Computed values

1. Hf2CoAu (#11): HSEsol near-Fermi-level density of states (DOS, window half-width ≈ 0.2 eV) 0.446 states/eV per atom
2. W2Mo2NbCrC6 (Cm): DFT-r2SCAN density 10.47 g/cc, average nearest-neighbour interatomic distance 2.156 angstrom, lattice constant a 5.819 angstrom, unit-cell parameter b 5.616 angstrom, c lattice constant 7.675 angstrom, ∠(a, c) of the conventional cell 100.9 deg
3. Au5Ag6Ga (Immm), (001) surface, 11.9 Å film: DFT-HSE06 (remark: doubtful: it includes the strain energy of another functional's geometry) surface energy 0.9 J/m²
4. Ta2Pd9Au (P4/mmm), neutral Pd-on-Ta antisite, 24-atom cell: DFT-PBEsol near-Fermi-level density of states (DOS, window half-width ≈ 0.4 eV) 0.712 states/eV per atom
5. monoclinic lead selenate, neutral oxygen-site vacancy (site 3 of 4), 24-atom cell, from the pure elements: DFT-PBEsol formation enthalpy 1.0 eV
6. PdNi7Ge4 (#6), iridium-on-nickel substitution (site 2 of 7), 1 in 14: vdW-DF (remark: doubtful: it includes the strain energy of another functional's geometry) substitution energy 0.1 eV
7. CdHg3Se2Te2(11-20) surface (#160), 4.5 Å film: DFT-HSE06 (remark: doubtful: it includes the strain energy of another functional's geometry) surface energy 0.1 J/m²
8. Mg2Ir5GaB2 (#127), zinc-on-gallium substitution, 1 in 4: DFT-PBEsol substitution energy 0.7 eV
9. Ga2TeSe4 (#87): PBEsol+D3(BJ) compression modulus 34 GPa
10. La3Ti2N6 (#139): DFT-r2SCAN formation energy -1.6 eV per atom
11. InGa3AsSb3(11-20) surface (#160), 4.3 Å film: DFT-PBEsol surface energy 0.4 J/m²
12. SrPtAuAl5 (Imm2): r2SCAN+D3(BJ)-ATM near-Fermi-level density of states (DOS, window half-width ≈ 0.2 eV) 0.240 states/eV per atom
13. In5GaAs2Sb4 (#5): DFT-r2SCAN formation energy -0.3 eV per atom
14. SnSiTe3 (P-1), Sb substituting for Te (site 2 of 3), 1 in 18: DFT-r2SCAN (remark: doubtful) substitution energy 1.2 eV
15. InBiO2(10-10) surface (#194), 5.8 Å film: DFT-r2SCAN (remark: doubtful) E_vac − EF 3.8 eV
16. trirutile Ta2VO6: OFR2 (remark: not the ground state) largest local magnetic moment (spin contribution) 2.355 μ_B
17. Mn7InN2 (#123), neutral manganese-site vacancy (site 3 of 4), 40-atom cell, from the pure elements: DFT-r2SCAN formation enthalpy 1.5 eV
18. Sc3SbSe2(0 1 0) surface (#15), 5.9 Å film: DFT-r2SCAN surface energy 0.9 J/m²
19. strontium telluride(10-10) surface (#194), 11.9 Å film: DFT-PBEsol ionization potential 5.1 eV
20. potassium trifluoroargentate(II) (#62), (0 0 1) face, 12.0 Å film: DFT-PBEsol (remark: doubtful: the cells may differ in a second way, such as a distortion that only some of them made, so their differences needn't come from the stated change) surface energy 0.2 J/m²
21. chalcopyrite magnesium silicon phosphide, yttrium-on-magnesium substitution, 1 in 10: DFT-HSE06 (remark: doubtful) total magnetization of the cell 0.000 μ_B, largest local magnetic moment (spin contribution) 0.000 μ_B
22. IrCo6Ni (#187), neutral cobalt-site vacancy (site 2 of 2), 24-atom cell: optB88-vdW near-Fermi-level density of states (DOS, window half-width ≈ 0.4 eV) 1.233 states/eV per atom, DOS spin polarization near EF -30.51 %, total magnetization of the cell 30.37 μ_B, largest local magnetic moment (spin contribution) 1.622 μ_B
23. Pd6SnTe2(1 0 0) surface (#107), 4.0 Å film: DFT-r2SCAN theoretical band gap Eg 0.0 eV
24. Lu2Cu2In(1 0 1) surface (#127), 9.8 Å film: DFT-r2SCAN (remark: doubtful) near-Fermi-level density of states (DOS, window half-width ≈ 0.2 eV) 0.655 states/eV per atom